Crystal & Symmetry & System & Method & Remark & Result \\
\hline
bare NiAl(110) & - & F atom (in F5W; bonded to W; one of 2 alike) of reacted WF6 (split into F5W (on Al and Ni) and F (on Al)), coverage 1.08 per nm² & RPBE ΔSCF on r2SCAN+rVV10 geometries & not checked against measurements; other products may be lower & core-level F 1s binding-energy shift (relative to F bonded to W in gaseous WF6, after adding the adsorbate-free surface's work function) -4.01 eV \\
(0001)-oriented α-Al₂O₃ with its surface hydroxylated to 15.3 bridging OH per nm² & - & F atom (in F5W; bonded to W; accepting an H bond from O; one of 4 alike) of the adsorbed product of the step O-H* + WF6 → O-WF5* + HF, coverage 0.73 per nm² & r2SCAN+rVV10 & the product may have lower forms & bond length F-W 1.88 Å; hydrogen-bond length from H to its acceptor (accepted from O) 1.92 Å; height above the adsorbate-free surface's top heavy atom 2.5 Å \\
antimony–cesium neutral-atom pair in isolation & - & lowest electronic state found, classical scattering by the repulsive part of the potential, by centre-of-mass energy & scalar-relativistic MP2 & not checked against measurements & momentum-transfer cross section (at 100 eV) 6.29 Å²; momentum-transfer cross section (at 300 eV) 3.91 Å²; momentum-transfer cross section (at 1000 eV) 2.17 Å²; momentum-transfer cross section (at 3000 eV) 1.15 Å² \\
a Si dangling bond (backed by two Si and one O) near the interface of Hf0.5Zr0.5O2/SiO2 on Si(001) & - & 0.5 Å into the Si from interface 4, the lower (001) face of Si against SiO2, Fermi level at the VBM of Si, against H2 molecules & r²SCAN & one site in one model; not checked against measurements & formation energy from the H-passivated site (charge +1) 1.34 eV; formation energy from the H-passivated site (charge 0) 1.32 eV; formation energy from the H-passivated site (charge -1) 2.16 eV \\
hafnium zirconate (HfZrO₄) & #7 & N in an interstitial position (Nᵢ), polar orthorhombic phase, Hf and Zr in alternate (001) planes, charge +3, C1 symmetry, local vibrational mode: the 2nd highest of 2 & HSE06 at r2SCAN's lattice & its lab check passed, but had no case like this; may lie within the host's longitudinal optical band & harmonic wavenumber 911 cm-1 \\
gaseous HfBr & - & name: hafnium monobromide & ωB97M-V//ωB97X-D3(BJ) & - & change in the anion's energy on relaxing from the neutral's geometry -0.11 eV \\
AlN & P63mc & wurtzite structure, in compression along [10-10], other stresses relaxed & RPBE & - & true compressive stress (at 12% compressive strain) 30.9 GPa; true compressive stress (at 14% compressive strain) 31.8 GPa; true compressive stress (at 15% compressive strain) 31.6 GPa; true compressive stress (at 16% compressive strain) 30.3 GPa \\
gaseous ZrF2(NH2)⁺ & - & singlet, cation of: amidodifluorozirconium & ωB97X-D3(BJ) & - & Hirshfeld charge on the Zr atom 1.37 e; Hirshfeld charge on each F atom -0.20 e; Hirshfeld charge on the amido ligand 0.04 e \\
purple gold (AuAl₂) & #225 & fluorite-type structure, in tension along [100], other stresses relaxed & GGA-PBEsol & - & true tensile stress (at 1% tensile strain) 0.73 GPa; true tensile stress (at 2.5% tensile strain) 1.73 GPa; true tensile stress (at 5% tensile strain) 3.38 GPa; true tensile stress (at 7.5% tensile strain) 4.92 GPa; true tensile stress (at 10% tensile strain) 6.51 GPa; true tensile stress (at 12.5% tensile strain) 8.38 GPa \\
hydroxylated α-cristobalite SiO₂(101) (4.9 OH/nm², single silanols) & - & etch step (*O)2Si(OH)2 + H2O(g) + NH3(g) → (*O)Si(OH)3 + *OH + NH3(g) (H2O breaking the Si-O back bond, with NH3 as the proton's relay; once the site has reacted with 1 H2O), 1.63 nm² cell & r2SCAN+rVV10 & the saddle covers only a later part of the step & change in the cell's outward dipole (at the transition state, from the surface before the step) 0.75 e Å \\
the Σ25 (534)[11-2] symmetric tilt grain boundary in fcc Rh & - & - & RPBE & the same calculation in r2SCAN missed its lab check & grain boundary energy 1.193 J/m² \\
InGaZnO₄ in a low-density amorphous state at 5.53 g/cm³ & - & O atom (neighbours Zn at 1.98 Å (which has 4 O), Zn at 2.04 Å (3 O), In at 2.13 Å (4 O), In at 2.28 Å (5 O); 3.39 Å from the defect) at an O vacancy (charge +1; the missing O was bonded to 1 Ga and 2 Zn; nearest metals Ga at 1.6 Å, Zn at 1.9 Å, Ga at 3.0 Å, Zn at 3.2 Å and Ga at 3.7 Å) & HSE06 on r2SCAN geometries & not checked against measurements; a learned potential made the glass; this form is never the stable one in HSE06 & isotropic ¹⁷O hyperfine coupling -51.2 MHz; principal ¹⁷O hyperfine value (smallest in size) -41.4 MHz; principal ¹⁷O hyperfine value (middle in size) -41.7 MHz; principal ¹⁷O hyperfine value (largest in size) -70.5 MHz \\
B2 IrLu & #221 & r2SCAN structure & LAK & - & ballistic conductance per area (across the (001) plane) 0.297 ×10¹⁵ S/m²; ballistic conductance per area (across the (110) plane) 0.341 ×10¹⁵ S/m²; ballistic conductance per area (across the (111) plane) 0.361 ×10¹⁵ S/m² \\
CoSi & P213 & free-standing 0.66 nm thick (100) film, 12 atomic layers, both faces Co/Si-terminated and cut 0.87 Å above the next Co/Si layer, 300 K, current along the more conductive in-plane <100> axis, by projection on atomic spheres & r²SCAN & magnetic here, unlike the bulk, perhaps spuriously; functionals differ widely on its moments & share of the ballistic conductance (layer 1 from the top, Co) 12.2 %; share of the ballistic conductance (layer 2 from the top, Si) 1.7 %; share of the ballistic conductance (layer 3 from the top, Si) 3.1 %; share of the ballistic conductance (layer 4 from the top, Co) 19.0 %; share of the ballistic conductance (layer 5 from the top, Co) 11.4 %; share of the ballistic conductance (layer 6 from the top, Si) 1.2 % \\
SiHCl(ads) → SiH(ads) + Cl(ads) on Si-terminated NiSi₂(111) & - & - & optB88-vdW//rev-vdW-DF2 & not checked against measurements & reaction energy (each species adsorbed separately) -0.24 eV \\
gaseous MnO2 & - & name: manganese dioxide & ωB97M-V//ωB97X-D3(BJ) & - & ground-state spin multiplicity 4 \\
β-trisilicon tetranitride & #176 & C dopant on a N site (C_{N}), 2c (on the threefold axis) N site, charge -1, no free-carrier scattering, 1e20 defects/cm³, averaged over directions & r2SCAN + T-matrix and Boltzmann transport & this method missed its lab check on dopants that give free carriers; the defect's scattering is probably a little low; the change in the bonds probably reaches beyond the atoms calculated; this method makes the pure crystal's conductivity far too high & lattice thermal conductivity at 300 K (with only the defect's force-constant change) 176 W/(m K) \\
gas-phase reaction CH3C(O)OH + cyclo[OSiH2OSiH2] → CH3C(O)OSiH2OSiH2OH & - & second reactant: a molecular model of a siloxane ring of two Si; surface modeled: silica & ωB97X-D3(BJ) & - & activation entropy at 298 K and 1 bar (from separated reactants, singlet path) -168.5 J/(mol K); zero-point contribution to the activation enthalpy (from separated reactants, singlet path) 0.1 kJ/mol \\
Li+Ti co-substituted AlN in the zinc blende structure (cation site fractions: Li 4.17%, Ti 8.33%) & - & stress-free, one quasi-random Al42Ti4Li2N48 cell & r²SCAN & not checked against measurements & energy relative to the wurtzite phase 83.0 meV per formula unit \\
gas-phase reaction In(NiPr2)3 → In(NHiPr)(NiPr2)2 + propene & - & - & PBE0-D3(BJ) & - & magnitude of the transition state's imaginary frequency 1157 cm-1; C-H distance in the transition state (breaking bond) 1.642 Å; N-C distance in the transition state (breaking bond) 1.562 Å; N-H distance in the transition state (forming bond) 1.161 Å \\
reaction Co(tmeda)Cl* + AlH(CH3)2Cl* → Co(tmeda)(CH3)Cl* + AlH(CH3)Cl* on Al/Co-terminated CoAl(110) & - & tmeda: tetramethylethylenediamine & RPBE//rev-vdW-DF2 & only an estimate, as no saddle converged & activation barrier from the separately adsorbed reactants 1.60 eV \\
neutral loss of AsH₃ on electron ionization of gaseous TiCl₄(AsH₃) (products: TiCl₄⁺ + AsH₃ + 2 e⁻) & - & - & PBE0-D3(BJ)//ωB97X-D3(BJ) & not checked against measurements & thermochemical threshold energy at 0 K 11.26 eV \\
O interstitial in amorphous In-Ga-Zn-O (In:Ga:Zn = 2:1:2) & - & at a site where it rests at charge 0 as a peroxide ion, with O bonded to Zn at 1.95 Å, In at 2.14 Å, and O bonded to In at 2.17 Å, In at 2.34 Å & HSE06 (relaxed in HSE06) & a learned potential made the glass; not checked against measurements, and a related check on crystals missed; one site in one model & transition level below conduction band (0/-1) 0.16 eV; transition level below conduction band (-1/-2) 1.00 eV; transition level above valence band (0/-2) 1.86 eV; transition level above valence band (0/-1) 2.28 eV; transition level above valence band (-1/-2) 1.45 eV \\
amorphous Al3O3N & - & reaction Al-O + H2O → Al-OH + H-O of one molecule with one Al-O bond, at one 1.77 Å bond picked for a low product, with the attacked Al bonded to 3 O and 1 N, and the leaving O to 3 Al at angles of 92° and 134° to the bond & PBE0-D3(BJ) on r2SCAN+rVV10 geometries & a learned potential made the glass & calculated gap of the cell at Γ (before the molecule comes) 5.47 eV \\
In-Zn-O in the amorphous phase (In:Zn at. ratio 1:3) & - & O atom (bonded to 1 In and 3 Zn; 3.06 Å from the defect) at interstitial H (charge +1; as a hydroxyl; nearest metals Zn at 2.4 Å, Zn at 2.4 Å, Zn at 2.5 Å, Zn at 2.9 Å and Zn at 2.9 Å) & HSE06 on r2SCAN geometries & such values missed their lab check; a learned potential made the glass & quadrupole coupling C_Q of ¹⁷O 1.18 MHz \\
gaseous CF3OH⁺ & - & doublet, cation of: trifluoromethanol & ωB97X-D3(BJ) & - & least positive Hirshfeld charge on one F atom 0.04 e; most positive Hirshfeld charge on one F atom 0.05 e; Hirshfeld charge on the C atom 0.39 e; Hirshfeld charge on the OH group 0.49 e; lowest Hirshfeld spin population on one F atom 0.00; highest Hirshfeld spin population on one F atom 0.02 \\
slab model of the orthorhombic Pca21 ZrO₂ (010) surface (free-standing, 6 cation layers) & - & polar axis c, with 2 × (O replaced by 2 F) on each face per 27 Å² cell & r2SCAN+rVV10 & not checked against measurements; it may have no barrier to the lower form; only metastable & change from the bulk in the spacing between cation layers 1 and 2 (counted from the face with the higher vacuum level) -0.4 %; change from the bulk in the spacing between cation layers 2 and 3 (counted from the face with the higher vacuum level) 0.0 %; change from the bulk in the spacing between cation layers 3 and 4 (counted from the face with the higher vacuum level) 0.9 %; change from the bulk in the spacing between cation layers 4 and 5 (counted from the face with the higher vacuum level) -1.4 %; change from the bulk in the spacing between cation layers 5 and 6 (counted from the face with the higher vacuum level) 8.7 % \\
Fe/1H-TaS₂ free-standing monolayer with one S2 double vacancy, both S atoms of a column removed (one Fe atom) & - & - & rev-vdW-DF2 & not checked against measurements; assumes that the spin changes freely & barrier to pass through the sheet from where it lands 1.76 eV \\
gas-phase dissociative ionization e⁻ + InH3(SMe2) → InH2(SMe2)⁺ + H + 2 e⁻ & - & - & r2SCAN-D4//ωB97X-D3(BJ) & not checked against measurements & thermochemical threshold energy at 0 K 8.66 eV \\
diffusion of the Ge interstitial or interstitialcy along the Σ5 (310)[001] symmetric tilt grain boundary in diamond-cubic Si & - & charge 0 & DD-PBE0 & not checked against measurements; its electronic state is unsure & segregation energy from the same defect in bulk Si (negative if bound) -1.34 eV \\
the reaction Mo(PhEt)2* → Mo(cyclo[C(CHCH3)CHCHCHCHCH])(PhEt)* + H* on Mo(110) precovered with 4.6 NH per nm² & - & 1.75 nm² cell, PhEt: ethylbenzene & harmonic transition-state theory on r2SCAN+rVV10//rev-vdW-DF2 & the same calculation in rev-vdW-DF2 missed its lab check on clean surfaces' barriers; may be too fast, as any rise to the separated fragments isn't counted & log10 of the forward rate constant in s⁻¹ (200 °C) 12.7; log10 of the forward rate constant in s⁻¹ (300 °C) 12.8; log10 of the forward rate constant in s⁻¹ (400 °C) 12.8 \\
reaction CN* → C* + N* on Si-terminated TiSi(210) (axes b < c < a) & - & - & optB88-vdW//rev-vdW-DF2 & not checked against measurements; the surface itself rearranges & reaction energy (each species adsorbed separately) -0.26 eV \\